| Compound | Case | Theory | Remark | Isotropic ²⁷Al hyperfine coupling a [MHz] | Axial ²⁷Al hyperfine coupling b (A∥ = a + 2b) [MHz] |
|---|---|---|---|---|---|
| θ-aluminum(III) oxide | F_O, charge 0, spin 1/2, on the O site with 3 Al at a mean 1.79 Å, about Cs symmetry, nucleus: Al with 1 F at 1.81 Å and 5 O at 1.82 to 2.00 Å, 3.51 Å from the atom with the most spin | DD-PBE0 on HSE06 geometries | this charge is never the stable one; the isotropic part lacks core polarization | 36.5 | 2.30 |
| aluminium nitride | Al_N, charge +3, spin 1/2, about C1 symmetry, nucleus: Al with 4 N at 1.84 to 1.90 Å, 4.57 Å from the atom with the most spin | PBEsol on HSE06 geometries | this charge is never the stable one; the isotropic part lacks core polarization | 18.9 | 1.42 |